First-principles data

Within r²SCAN, Tl2H2I3Br in Fmm2, #42 (+0.5% biaxial strain in the (001) plane) is found to have an energy difference ΔE with respect to the unstrained lattice of 0.141 meV atom⁻¹ and a mean in-plane stress σ∥ (positive = tensile) of 0.136 GPa.

CdZnSSe in Cm, #8 (+1% biaxial strain in the (001) plane) was studied in Stillinger-Weber (force field), where its energy difference ΔE with respect to the unstrained lattice equals 1.819 meV atom⁻¹ and its mean in-plane stress σ∥ (positive = tensile) equals 1.208 GPa.

Within N12, BiAuS2 in R-3m, #166 (+0.75% biaxial strain in the (0001) plane) is found to have an energy difference ΔE with respect to the unstrained lattice of 0.311 meV atom⁻¹ and a mean in-plane stress σ∥ (positive = tensile) of 0.371 GPa.

BiSbGeO5 in Cm, #8 (+0.8% uniaxial strain along [001]) was studied in GGA-PBEsol, where its energy difference ΔE with respect to the unstrained lattice equals 0.298 meV atom⁻¹ and its uniaxial stress (+ tensile, − compressive) equals 0.831 GPa.

Within SCAN+rVV10, Sr2OI2 in Ibam, #72 (+2% biaxial strain in the (100) plane, other dimensions held) is found to have an energy difference ΔE with respect to the unstrained lattice of 5.692 meV atom⁻¹ and a mean in-plane stress σ∥ (positive = tensile) of 1.434 GPa.

Within HISS, full-Heusler SnRu2Zr (-0.5% biaxial strain in the (001) plane) is found to have an energy difference ΔE with respect to the unstrained lattice of 1.160 meV atom⁻¹ and a mean in-plane stress σ∥ (positive = tensile) of -2.331 GPa.

Within PET-MAD-S 1.6 (machine-learned potential), AuCsF6 in R-3m, #166 (+1% biaxial strain in the (0001) plane) is found to have an energy difference ΔE with respect to the unstrained lattice of 0.412 meV atom⁻¹ and a mean in-plane stress σ∥ (positive = tensile) of 0.345 GPa.

B4PAs2Sb in R3m, #160 (+1% biaxial strain in the (11-20) plane) was studied in r²SCAN, where its energy difference ΔE with respect to the unstrained lattice equals 3.045 meV atom⁻¹ and its mean in-plane stress σ∥ (positive = tensile) equals 3.362 GPa.

orthorhombic NiGe (+1.5% uniaxial strain along [010]) was studied in r²SCAN+rVV10 (remark: doubtful), where its energy difference ΔE with respect to the unstrained lattice equals 0.787 meV atom⁻¹.

Within MACE-MPA-0 (machine-learned potential), beta-Y2Si2O7 (+2% biaxial strain in the (001) plane, other dimensions held) is found to have an energy difference ΔE with respect to the unstrained lattice of 10.01 meV atom⁻¹ and a mean in-plane stress σ∥ (positive = tensile) of 5.774 GPa.

ordered Al0.25Ga0.75P in P3m1, #156 (+5.4% shear strain between [0001] and [1-100]) was studied in GFN1-xTB (tight binding), where its energy difference ΔE with respect to the unstrained lattice equals 6.283 meV atom⁻¹ and its shear stress equals 1.689 GPa.

B2NAs in P-4m2, #115 (+1.6% uniaxial strain along [001]) was studied in r²SCAN+rVV10, where its energy difference ΔE with respect to the unstrained lattice equals 3.106 meV atom⁻¹ and its uniaxial stress (+ tensile, − compressive) equals 6.749 GPa.

Within HSE12, Ge7C in Amm2 (-0.8% biaxial strain in the (001) plane) is found to have an energy difference ΔE with respect to the unstrained lattice of 1.299 meV atom⁻¹ and a mean in-plane stress σ∥ (positive = tensile) of -1.355 GPa.

Within r²SCAN+rVV10, orthorhombic SnSe in Pnma, #62 (+6.75% shear strain between [010] and [100]) is found to have an energy difference ΔE with respect to the unstrained lattice of 6.586 meV atom⁻¹ and a shear stress of 1.135 GPa.

Within LDA, NiCaF6 in R-3, #148 (+4.5% uniaxial strain along [1-100]) is found to have an energy difference ΔE with respect to the unstrained lattice of 1.702 meV atom⁻¹ and a uniaxial stress (+ tensile, − compressive) of 0.940 GPa.

ZrAg2KCsS4 in P2, #3 (+1.2% biaxial strain in the (010) plane) was studied in r²SCAN, where its energy difference ΔE with respect to the unstrained lattice equals 1.330 meV atom⁻¹ and its mean in-plane stress σ∥ (positive = tensile) equals 0.610 GPa.

Within MS0, γ-Si3N4 (+2.4% uniaxial strain along [001], other dimensions held) is found to have an energy difference ΔE with respect to the unstrained lattice of 7.719 meV atom⁻¹ and a uniaxial stress (+ tensile, − compressive) of 12.67 GPa.

SiO2 in C2 (+1.5% uniaxial strain along [100], other dimensions held) was studied in LDA, where its energy difference ΔE with respect to the unstrained lattice equals 0.804 meV atom⁻¹ and its uniaxial stress (+ tensile, − compressive) equals 1.058 GPa.

Within PET-OMAD-S (machine-learned potential), RuAl2 in I4/mmm (+0.75% uniaxial strain along [001]) is found to have an energy difference ΔE with respect to the unstrained lattice of 0.467 meV atom⁻¹ and a uniaxial stress (+ tensile, − compressive) of 1.415 GPa.

Within SevenNet-l3i5 (machine-learned potential), Si5C3 in I-42m, #121 (-1.5% uniaxial strain along [001]) is found to have an energy difference ΔE with respect to the unstrained lattice of 1.282 meV atom⁻¹ and a uniaxial stress (+ tensile, − compressive) of -2.131 GPa.

Within vdW-DF-C09, PbZrBa2O6 in Fm-3m, #225 (+1% uniaxial strain along [111]) is found to have an energy difference ΔE with respect to the unstrained lattice of 0.871 meV atom⁻¹ and a uniaxial stress (+ tensile, − compressive) of 1.812 GPa.

YFe2GeSi in I4mm (+0.75% biaxial strain in the (001) plane) was studied in MACE-MPA-0 (machine-learned potential), where its energy difference ΔE with respect to the unstrained lattice equals 0.669 meV atom⁻¹ and its mean in-plane stress σ∥ (positive = tensile) equals 0.935 GPa.

Within vdW-DF, Sn2Ag in Fm-3m, #225 (-0.8% biaxial strain in the (111) plane) is found to have an energy difference ΔE with respect to the unstrained lattice of -0.784 meV atom⁻¹ and a mean in-plane stress σ∥ (positive = tensile) of 0.949 GPa.

Within r²SCAN, ordered Cd0.5Mg0.5S in Pmn2_1, #31 (+2.4% uniaxial strain along [001], other dimensions held) is found to have an energy difference ΔE with respect to the unstrained lattice of 3.143 meV atom⁻¹ and a uniaxial stress (+ tensile, − compressive) of 1.735 GPa.